First-principles data

* glassy Te41Ge29S23Se7: r2SCAN meta-GGA (remark: a learned potential made the glass) dielectric constant κ (static) 16.0
* amorphous Hf36Al33Si31 oxide: r2SCAN meta-GGA (remark: a learned potential made the glass) dielectric constant κ (static) 9.60
* glassy GeO2-SiO2 (molar ratio 50:50): r2SCAN meta-GGA (remark: a learned potential made the glass) dielectric constant κ (static) 4.60
* glassy Al2O3-TeO2 (molar ratio 11.7:88.3): r2SCAN meta-GGA (remark: a learned potential made the glass) dielectric constant κ (static) 18.8
* glassy SiO2-MgO-B2O3 (molar ratio 67.4:25.7:7): r2SCAN meta-GGA (remark: a learned potential made the glass) dielectric constant κ (static) 4.73
* glassy In2O3-ZnO (34.2 mol% In2O3, balance ZnO): r2SCAN meta-GGA (remark: a learned potential made the glass) dielectric constant κ (static) 14.2
* glassy SnO2-doped In2O3 (18.2 mol% SnO2): r2SCAN meta-GGA (remark: a learned potential made the glass) dielectric constant κ (static) 15.9
* glassy Si0.7Al0.3O1.46N0.26: r2SCAN meta-GGA (remark: a learned potential made the glass) dielectric constant κ (static) 5.91
* glassy Si0.83Zr0.17O0.27N1.15: r2SCAN meta-GGA (remark: a learned potential made the glass) dielectric constant κ (static) 9.98
* glassy S53Se30Ge17: r2SCAN meta-GGA (remark: a learned potential made the glass) dielectric constant κ (static) 6.32
* amorphous Hf54Ta25Al14Si7 oxide: r2SCAN meta-GGA (remark: a learned potential made the glass) dielectric constant κ (static) 16.0
* glassy Se43Ge34Te23: r2SCAN meta-GGA (remark: a learned potential made the glass) dielectric constant κ (static) 13.1
* glassy SnO2-doped ZnO (23 mol% SnO2): r2SCAN meta-GGA (remark: a learned potential made the glass) dielectric constant κ (static) 12.7
* glassy ZrO2-Sc2O3 (molar ratio 93.6:6.4): r2SCAN meta-GGA (remark: a learned potential made the glass) dielectric constant κ (static) 22.6
* amorphous Zr57Hf43 oxynitride with 50% N: r2SCAN meta-GGA (remark: a learned potential made the glass) dielectric constant κ (static) 29.2
* glassy HfO2-SiO2-Al2O3 (molar ratio 62.4:31.7:5.8): r2SCAN meta-GGA (remark: a learned potential made the glass) dielectric constant κ (static) 10.9